First-principles data

* F5 Ga1 Mg1 (space group C222₁, #20): r²SCAN0 magnetic moment 0.00 μB per atom
* Cd2 Hg1 S1 Se2 (space group Cmc2₁, #36): r²SCAN+rVV10 lattice contribution to the thermal conductivity along a at room temperature (Boltzmann transport, r2SCAN functional) 0.95 W/m-K, lattice thermal cond. κ_latt ∥ b (T = 300 K, r2SCAN, Boltzmann eq.) 0.80 W/m-K, lattice thermal conductivity κL in the c direction at room temperature from the phonon BTE with the r2SCAN functional 1.08 W/m-K, phonon mean free path at 50% cumulative lattice thermal conductivity at room temperature (BTE, r2SCAN) 12.8 nm, average LTC at room temperature excluding isotope scattering, from r2SCAN Boltzmann transport calculations 0.95 W/m-K, four-phonon contribution to the total scattering rate of heat-carrying phonons at room temperature (BTE, r2SCAN) 38.6 %